A (001) slab of Co1 Ni3 Si4 in Pm, no. 6 (Si termination above Ni, Ni, Si, Si and Co) was studied in DFT (r2SCAN), where its WF equals 4.56 eV. A (101) slab of Ca1 Ni1 Si2 Zn1 in I4̄m2, no. 119 (a half layer of Ca termination above Zn) was studied in DFT (r2SCAN), where its WF equals 2.60 eV. The (110) surface of Lu2Ru2O7 in Fd-3m (ending in half a plane of O over half a plane of LuRu, half a plane of O and LuRuO3) was studied in DFT (r2SCAN), where its surface energy σ equals 1.53 J m⁻². Within RPA+ on HSE06's orbitals, interstitial P diffusion in B1 N1 (zinc-blende, 1+ charge state) (remark: At the highest saddle the closed shell isn't the lowest electronic state; this method missed its lab check) is found to have a three-dimensional diffusion barrier of 4.13 eV. Within hybrid DFT (HSE06), the (110) surface of antifluorite Rb2S in Fm-3m (ending in Rb2S over Rb2S, from the bulk band edges) is found to have an electron affinity of 1.03 eV. Within r2SCAN+rVV10 with HSE06 band edges, Sb vacancy in Ga4SbAs3 in P-43m (in the growth that favours it most) (remark: further charges may be stable) is found to have an E_form at the VBM (q = +3) of 2.98 eV, an E_form at the VBM (q = +2) of 2.83 eV, an E_form at the VBM (q = +1) of 2.25 eV, an E_form at the VBM (q = 0) of 2.67 eV, an E_form at the VBM (q = -1) of 2.98 eV and an E_form at the VBM (q = -2) of 4.29 eV. Interstitial K diffusion in C (diamond-cubic, 1+ charge state) was studied in hybrid DFT (HSE06) (remark: r2SCAN's value in the smaller cell, where this and the later corrections are taken, differs from the larger cell's by 0.26 eV), where its three-dimensional diffusion barrier equals 2.63 eV. A (100) slab of perovskite-type PrRh₃B (PrRh termination above Rh₂B) was studied in DFT (r2SCAN), where its WF equals 3.34 eV. Pr on Zn's site in defect chalcopyrite ZnGa2Se4 in I-4 (in the growth that favours it most) was studied in r2SCAN with HSE06 band edges, where its ΔH_f (E_F = E_VBM + E_g/2) equals 1.75 eV. Al on Si's site in Zn2SnSiP4 in I-4 was studied in r2SCAN with HSE06 band edges, where its transition level ε(0/−) measured from the VBM equals 0.04 eV and its transition level ε(0/−) measured down from the CBM equals 1.91 eV. A (0001) slab of ilmenite TiSnO₃ (Sn termination above 3 O, from the bulk band edges) was studied in hybrid DFT (HSE06), where its ionization potential equals 4.81 eV. A (101) slab of In2 O3 Ti1 in Pnma, no. 62 (In termination above In and O, from the bulk band edges) was studied in hybrid DFT (HSE06), where its electron affinity equals 3.15 eV. A (010) slab of α-SrTa₂O₆ (a half layer of SrO₂ termination above O) was studied in DFT (r2SCAN), where its filled surface-state level above E_v equals 0.22 eV and its isotropic part of the surface stress tensor (positive for tension) equals 1.3 N/m. Within DFT (r2SCAN), interstitial Hf diffusion in C1 Si1 (4H, neutral charge state) (remark: The lowest form's or the saddle's largest moves, in the smaller cell and then in HSE06, add up to over 0.8 Å, so HSE06's value is less sure; this method missed its lab check) is found to have an energy barrier for diffusion within the (0 0 1) plane of 1.98 eV. Interstitial Pd diffusion in Hf1 O2 in Pca2₁, no. 29 (polar orthorhombic, neutral charge state) was studied in DFT (r2SCAN), where its E_m along [0 0 1] equals 0.95 eV, its E_m in the (0 1 0) plane (upper bound) equals 1.13 eV and its upper limit of the migration energy for three-dimensional diffusion equals 2.29 eV. Within hybrid DFT (HSE06), an Al-for-Zn substitution in Cd3 Se4 Zn1 in P4̄3m, no. 215 is found to have a transition level ε(+/0) measured from the VBM of 1.68 eV and a transition level ε(+/0) measured down from the CBM of 0.02 eV. Within DFT (r2SCAN), a (112̄0) slab of La3 Pd4 in R3̄, no. 148 (a half layer of Pd termination above La, Pd, La, Pd, La, 2 Pd, La and Pd) is found to have a surface energy σ of 0.98 J m⁻². A H interstitial in Cs1 F4 Sb1 in Pbam, no. 55 (in the growth that favours it most) was studied in r2SCAN with HSE06 band edges, where its E_form at the VBM (q = +1) equals -1.45 eV, its E_form at the VBM (q = 0) equals 2.68 eV and its E_form at the VBM (q = -1) equals 5.08 eV. Within r2SCAN+rVV10 with HSE06 band edges, O vacancy in C16H15NO3S2 in P-1 (site 2i at 0.31 0.59 0.28) is found to have an unpaired electron count at charge 0 of 0.00 and an unpaired electron count at charge -1 of 1. The (10-2) surface of Rb2Ni(SeO4)2·6H2O in P21/c (ending in half a plane of H over half a plane of H and H) was studied in r2SCAN+U, where its out-of-plane displacement of outer hydrogen atoms (positive away from the slab centre) equals -0.98 Å. A F-for-O substitution in α-SnO was studied in hybrid DFT (HSE06) (remark: shallow levels aren't counted), where its sole stable charge state q equals 1 e. A N-for-O substitution complexed with a H interstitial in Mg1 O1 was studied in hybrid DFT (HSE06) (remark: N_O–H_i(+4) may not be converged; shallow levels aren't counted), where its highest charge state in which the defect is stable equals 4 e. An isolated Ga impurity in MnP-type PtSi was studied in DFT (r2SCAN) (remark: it replaces Si; with a chemical potential of -0.44 eV for the replaced atom), where its dissolution energy from the elemental solute equals -0.96 eV. Within DFT (r2SCAN), an isolated Cu impurity in η-Mo₃Fe₃N (remark: it replaces Fe) is found to have a ΔH_sol at saturation of 0.21 eV and a volume change ΔV of -0.1 Å³ per solute atom. Ba3 O7 Ta2 in Cmmm, no. 65 was studied in r2SCAN+rVV10, where its theoretical energy band gap of an isolated layer equals 0.00 eV. An isolated Co impurity in monoclinic Nb₆C₅ was studied in DFT (r2SCAN) (remark: it replaces Nb; with a chemical potential of -1.28 eV for the replaced atom), where its dissolution energy from the elemental solute equals 1.95 eV. Within r2SCAN with HSE06 band edges, interstitial Ga in wurtzite GaN in P63mc (remark: further charges may be stable) is found to have an unpaired electron count at charge +3 of 0.00, an unpaired electron count at charge +2 of 1 and an unpaired electron count at charge +1 of 0.00. A (011̄2) slab of Ba3 Ca1 O9 Ru2 in P3̄m1, no. 164 (a half layer of O termination above BaRu, from the bulk band edges) was studied in hybrid DFT (HSE06), where its ionization potential equals 5.52 eV. Within r2SCAN+rVV10, a (021) slab of Al1 P1 S1 Se3 in P1, no. 1 (2 Se termination above AlP and, on the other side, SeS termination above AlP) is found to have an averaged surface energy E_surf of 0.50 J m⁻², a filled surface-state level above E_v of 0.39 eV and an average isotropic surface stress (positive = tensile) of 0.4 N/m. A native Ge interstitial in Ge2 Mg1 O5 in P1̄, no. 2 was studied in DD-RSH-CAM (remark: further charges may be stable), where its transition level ε(4+/2+) measured from the VBM equals 4.32 eV, its transition level ε(4+/2+) measured down from the CBM equals 2.09 eV, its transition level ε(2+/0) measured from the VBM equals 4.52 eV and its transition level ε(2+/0) measured down from the CBM equals 1.89 eV. Within hybrid DFT (HSE06), a (230) slab of Li3 O4 Ta1 in Pmn2₁, no. 31 (LiO (out of Li3 O4 Ta1) termination above Li2TaO3 (out of Li3 O4 Ta1) and Li3 O4 Ta1, from the bulk band edges) is found to have an ionization potential of 7.58 eV. The (0001) surface of BiRu2O6 in P-31m (ending in 3 O over 2 Ru, from the bulk band edges) was studied in DFT (r2SCAN), where its electron affinity equals 7.72 eV.